At the DFT-LDA level, As5P3 (#1) (remark: doubtful: it relaxed to a cell whose proportions differ from the given one's by over 8%) shows a ΔEf of 0.08 eV per atom.
At the GGA-PBEsol level, C2Ti2W (#160) shows a ΔEf of -0.69 eV per atom.
At the GGA-PBEsol level, CuNi2Ti (#123) shows a ΔEf of -0.31 eV per atom.
At the MACE-MPA-0 (machine-learned potential) level, InCu3O2 (Cmce) (remark: doubtful: it relaxed to a cell whose proportions differ from the given one's by over 8%) shows a ΔEf of -0.53 eV per atom.